pentatantalum trisilicide (Fmmm), neutral vacancy on the Ta sublattice (4-fold site), supercell size: 32 atoms
functional: LDA
average DOS within approximately ±0.4 eV of the Fermi level: 0.367 states/eV per atom

cadmium silicon diarsenide (R3m)
functional: PBE+D3
average DOS within approximately ±0.4 eV of the Fermi level: 0.296 states/eV per atom

CoAu3Cu2Sn6 (P-3m1)
functional: GGA-PBEsol
average DOS within approximately ±0.4 eV of the Fermi level: 0.444 states/eV per atom

ScTaC2 (R-3m), substitutional Ti on the Ta site, 1 of 7 replaced
functional: GGA-PBEsol
average DOS within approximately ±0.4 eV of the Fermi level: 0.181 states/eV per atom

Si3CGe2 (P3m1)
functional: r²SCAN
average DOS within approximately ±0.4 eV of the Fermi level: 0.112 states/eV per atom

Ta2VC3 (C2/m), substitutional Pb on the Ta site, 1 of 10 replaced
functional: rev-vdW-DF2
average DOS within approximately ±0.4 eV of the Fermi level: 0.386 states/eV per atom

Co3NiSi8 (Cmmm), neutral vacancy on the Co sublattice (site 2 of 2), supercell size: 24 atoms
functional: GGA-PBEsol
average DOS within approximately ±0.4 eV of the Fermi level: 0.264 states/eV per atom

Ti2AlSi2Ge (C2)
functional: r²SCAN
average DOS within approximately ±0.4 eV of the Fermi level: 0.506 states/eV per atom
ΔE_mix vs. Fdd2 TiSiGe and Fdd2 TiAlSi: -7.233 meV per atom

MnPt2Ni9 (P2/m)
functional: r²SCAN
average DOS within approximately ±0.4 eV of the Fermi level: 0.947 states/eV per atom
near-EF spin polarization: -60.56 %
largest local spin magnetic moment μ_spin: 3.551 Bohr magnetons

FeRu3Zn2Ge2 (I4mm)
functional: GGA-PBE
average DOS within approximately ±0.4 eV of the Fermi level: 0.792 states/eV per atom
near-EF spin polarization: -47.35 %
largest local spin magnetic moment μ_spin: 2.145 Bohr magnetons
ΔE_mix vs. P4/mmm Ru2ZnGe and P4/mmm Fe2ZnGe: -9.575 meV per atom

ordered Ta0.5Nb0.5P (Pmm2)
functional: LAK
average DOS within approximately ±0.4 eV of the Fermi level: 0.187 states/eV per atom

Ti3AlC2 (P63/mmc), Mo substituting for Ti (3-fold site), 16.7% Mo
functional: WC
remark: doubtful: the average over energy may be far from the value at the Fermi level itself, and can even change the other way
average DOS within approximately ±0.4 eV of the Fermi level: 0.327 states/eV per atom

FeNiB2 (I-4m2), neutral vacancy on the B sublattice (site 2 of 2), supercell size: 32 atoms
functional: r²SCAN
average DOS within approximately ±0.4 eV of the Fermi level: 0.384 states/eV per atom
near-EF spin polarization: -16.24 %
total spin magnetic moment of the cell: 12.25 Bohr magnetons
largest local spin magnetic moment μ_spin: 2.100 Bohr magnetons

WMoN2 (P3m1), Ta substituting for Mo (site 1 of 2), 25% Ta
functional: GGA-PBE
average DOS within approximately ±0.4 eV of the Fermi level: 0.334 states/eV per atom

barium magnesium rhenium oxide (Fm-3m), neutral vacancy on the Ba sublattice, supercell size: 30 atoms
functional: rSCAN
remark: doubtful
average DOS within approximately ±0.4 eV of the Fermi level: 0.180 states/eV per atom
near-EF spin polarization: 47.00 %

Ta3Sn (Pm-3n)
functional: GGA-PBE
remark: doubtful: the average over energy may be far from the value at the Fermi level itself, and can even change the other way
average DOS within approximately ±0.4 eV of the Fermi level: 0.914 states/eV per atom

WZrS3Se, sheet
functional: GGA-PBE
average DOS within approximately ±0.4 eV of the Fermi level: 0.489 states/eV per atom

Ge3C (R3m), neutral C-on-Ge antisite defect (next to 3 C), supercell size: 28 atoms
functional: r²SCAN
average DOS within approximately ±0.4 eV of the Fermi level: 0.175 states/eV per atom

Cd2Al5 (I4/mmm)
functional: revPBE+D3(BJ)
average DOS within approximately ±0.4 eV of the Fermi level: 0.373 states/eV per atom

C15 ScAl2 (Fd-3m), Hf substituting for Sc, 6.25% Hf
functional: GGA-PBEsol
remark: doubtful
average DOS within approximately ±0.4 eV of the Fermi level: 0.530 states/eV per atom

TiHfCN (R3m)
functional: GGA-PBE
average DOS within approximately ±0.4 eV of the Fermi level: 0.274 states/eV per atom

RuNiAl2 (Fm-3m)
functional: GGA-PBEsol
average DOS within approximately ±0.4 eV of the Fermi level: 0.362 states/eV per atom

Zr2Ti3N5 (R-3m)
functional: GGA-PBEsol
average DOS within approximately ±0.4 eV of the Fermi level: 0.378 states/eV per atom

LaRu3Si2 (P6/mmm)
functional: GGA-PBEsol
average DOS within approximately ±0.4 eV of the Fermi level: 0.907 states/eV per atom